DFT results

(110)-oriented B2 YIr surface by r2SCAN (remark: on (110), next to Ir and Y) → r²SCAN barrier height ΔE‡ for dissociating adsorbed N₂ 0.76 eV, ΔE‡_diss from N₂(g) (r²SCAN) 0.20 eV, r2SCAN final-state (FS) energy of N₂ split into neighbouring adsorbates -0.71 eV, r²SCAN transition state energy for dissociative chemisorption of N₂ 0.203 eV
Bi2S in P-3m1 by r2SCAN+D4 → total magnetic moment per atom 0.0 μB/atom
chalcopyrite CuInSe2 in I-42d by r2SCAN → ΔH_f -0.6 eV/atom; vs expt.: formation enthalpy = -200 kJ/mol
Ca₂₃ZnHf₄O₃₂ in Amm2, No. 38 by r2SCAN0 → ΔH_f -3.3 eV/atom
IrGa3 in P42/n, (102) surface by r2SCAN (remark: perhaps lowered by a distortion) → surface energy γ 1.2 J m-2
Mn24Si8O32ClF15 in P1 by r2SCAN+U → D_calc 4.04 g/cc, energy above the convex hull of competing phases 5 meV/atom
Sn₂Te₅ in C2/m, No. 12 by rev-vdW-DF2 → ΔH_f -0.1 eV/atom
Hf₁₆Mo₁₆C₃₁ in R3m, No. 160, no spin by r2SCAN → ΔH_f -0.5 eV/atom
BaSi4O9 in P321, interstitial Cu by the study of a defect (r2SCAN, against HSE06's band edges) → defect formation energy at mid-gap under the most favorable growth conditions 2.44 eV, interstitial formation energy at mid-gap (elemental reference) 2.44 eV
Mg2HgCdS4 in P-4m2 by r2SCAN+rVV10 → bulk modulus K 61 GPa
Hf4CN3 in R-3m by r2SCAN+rVV10 → V/N 12 Å^3/atom
ZrRhCu in Pnma, No. 62 by r2SCAN → D_calc 8.87 g/cc, energy above the convex hull of competing phases 57 meV/atom, E_coh 5.53 eV/atom, DOS at E_F 0.50 per eV per atom
Sc₂VTe₄ in C2/m, No. 12 by r2SCAN → bulk modulus K 47 GPa
InGa₂As₃ in Cc, No. 9, H in an interstitial position (Hᵢ) by r2SCAN → change in cell volume induced by one extra hydrogen atom 19.8 Å³, total magnetic moment of the cell with one extra H atom relative to the pristine cell 0.00 Bohr magnetons
KLaSiO4 in Pnma by HSE06 → theoretical direct band gap 6.47 eV
Cr3MnGa2 in P4mm by r2SCAN → elongation of the crystal's equilibrium form 1.09, equilibrium crystal shape (ECS) flatness 1, fractional area of the dominant set of symmetry-equivalent faces on the Wulff polyhedron 47 %, Wulff-averaged surface energy 1.454 J m-2, nanoparticle formation energy (size 5 nm) 0.079 eV/atom, particle sphericity from the Wulff construction 0.91
GdDyC₄ in Cmmm, No. 65 by r2SCAN → D_calc 7.20 g/cc, energy above the convex hull of competing phases 43 meV/atom, DOS at E_F 0.27 per eV per atom
Er3OS2F3 in Cc by r2SCAN → V/N 15 Å^3/atom
Cs₃Rb(O₂)₄ in I4̄2m, No. 121 by r2SCAN → D_calc 3.48 g/cc, energy above the convex hull of competing phases 51 meV/atom, E_coh 3.03 eV/atom
BiSb₂₄As₇S₄₈ in Cm, No. 8 by r2SCAN+D4 → V/N 25 Å^3/atom
(013)-oriented Tb₂Ni₂Zn surface in Immm, No. 71, no spin by PBEsol → surface energy γ 1.4 J m-2
ZrNb₂Al₄ in I4/mmm, No. 139 by r2SCAN → elongation of the crystal's equilibrium form 1, equilibrium crystal shape (ECS) flatness 1.08, fractional area of the dominant set of symmetry-equivalent faces on the Wulff polyhedron 28 %, Wulff-averaged surface energy 2.08 J m-2, nanoparticle formation energy (size 5 nm) -0.187 eV/atom, particle sphericity from the Wulff construction 0.97
β-InSe, carriers: electrons by HSE06 → minimum direct CB1–CB2 splitting near the CBM (HSE06, up to 5 eV) 1.08 eV
SrRhGa₆ in P4/mmm, No. 123 by r2SCAN → D_calc 6.62 g/cc, energy above the convex hull of competing phases 17 meV/atom, E_coh 3.53 eV/atom, DOS at E_F 0.33 per eV per atom